optB88-vdW gives a free-standing 2D crystal of ordered MnSe0.5Te0.5 (remark: not the ground state) a density of states within about 0.2 eV of the Fermi energy of 0.957 states/eV per atom, a spin polarization near E_F of -15.51 % and a largest atomic spin magnetic moment of 3.374 μ_B. r2SCAN meta-GGA gives hcp cobalt (P63/mmc, #194) a magnetic moment per atom of 1.7 μB per atom. In experiments on Co (P63/mmc), the saturation moment per atom is 1.7 μB (0 K).